DFT results

Compound	Case	Method	Remark	Result
amorphous InGaZnO4	O atom (bonded to 1 In, 1 Ga and 1 Zn; 1.58 Å from the defect) at interstitial H (charge -1; as a hydroxyl; nearest metals Zn at 2.2 Å, Ga at 2.2 Å, Ga at 2.6 Å, Zn at 2.8 Å and In at 3.1 Å)	HSE06 on r2SCAN geometries	such values missed their lab check; a learned potential made the glass; metals trap two of the electrons, and in HSE06 such forms are almost never as stable as charge +1; includes a lasting rearrangement of the glass	¹⁷O QCC (C_Q) 4.28 MHz
amorphous 3:1:2 indium-gallium-zinc oxide	O atom (of a hydroxyl; neighbours Zn at 1.97 Å (which has 5 O), In at 2.31 Å (5 O), In at 2.34 Å (5 O); H at 0.998 Å; 1.0 Å from the defect) at interstitial H (charge +1; as a hydroxyl; nearest metals Zn at 2.3 Å, Zn at 2.3 Å, In at 2.6 Å, In at 2.9 Å and In at 3.0 Å)	HSE06 on r2SCAN geometries	such values missed their lab check; a learned potential made the glass; the sign means little, as η is near 1	¹⁷O QCC (C_Q) 4.83 MHz; electric field gradient asymmetry parameter 0.85
amorphous In-Ga oxide (In:Ga = 1:1)	O atom (bonded to 1 In and 3 Ga; 2.64 Å from the defect) at interstitial H (charge -1; as H on metal; nearest metals Ga at 1.7 Å, Ga at 2.2 Å, In at 2.3 Å, In at 2.9 Å and Ga at 3.1 Å)	LAK on r2SCAN geometries	such values missed their lab check; a learned potential made the glass; usually not the lowest form at this charge; includes a lasting rearrangement of the glass	¹⁷O QCC (C_Q) 2.63 MHz
indium zinc oxide (amorphous, 1 In per 3 Zn)	O atom (bonded to 2 In and 2 Zn; 3.13 Å from the defect) at interstitial H (charge +1; as a hydroxyl; nearest metals Zn at 2.5 Å, Zn at 2.5 Å, Zn at 2.5 Å, Zn at 2.6 Å and Zn at 2.7 Å)	r²SCAN	such values missed their lab check; a learned potential made the glass	¹⁷O QCC (C_Q) -1.89 MHz; electric field gradient asymmetry parameter 0.44
amorphous 2:1:2 indium-gallium-zinc oxide	O atom (bonded to 3 In and 1 Zn; 2.45 Å from the defect) at an O vacancy holding one H (charge +1; as H on metal; the missing O was bonded to 2 In and 2 Zn; nearest metals In at 2.1 Å, In at 2.3 Å, Zn at 2.5 Å, Zn at 3.1 Å and In at 3.7 Å)	r²SCAN	such values missed their lab check; a learned potential made the glass	¹⁷O QCC (C_Q) 2.33 MHz; electric field gradient asymmetry parameter 0.66
gallium zinc oxide (amorphous, 5 Ga per 1 Zn)	O atom (bonded to 2 Ga and 1 Zn at 1.82 to 2.00 Å), defect-free, quenched sample 1	HSE06 on r2SCAN geometries	such values missed their lab check; a learned potential made the glass	¹⁷O QCC (C_Q) 5.62 MHz
amorphous In-Zn oxide (In:Zn = 1:2)	O atom (bonded to 3 In; 1.83 Å from the defect) at interstitial H (charge +1; as a hydroxyl; nearest metals Zn at 2.5 Å, Zn at 2.5 Å, In at 2.7 Å, In at 2.9 Å and Zn at 3.1 Å)	LAK on r2SCAN geometries	such values missed their lab check; a learned potential made the glass; includes a lasting rearrangement of the glass	¹⁷O QCC (C_Q) 2.65 MHz
amorphous 1:3:6 indium-gallium-zinc oxide	O atom (bonded to 2 Ga and 2 Zn; 2.97 Å from the defect) at an O vacancy holding one H (charge +1; as H on metal; the missing O was bonded to 2 Ga and 1 Zn; nearest metals Ga at 1.8 Å, Zn at 2.3 Å, Ga at 2.3 Å, Zn at 3.1 Å and Ga at 3.1 Å)	r²SCAN	such values missed their lab check; a learned potential made the glass	¹⁷O QCC (C_Q) -3.23 MHz; electric field gradient asymmetry parameter 0.31